compound & symmetry & functional & formation energy per atom [eV per atom] \\
\hline
yttrium zirconium tantalum nitride YZrTaN$_3$ & P2$_1$/m, monoclinic & r2SCAN & -1.7 \\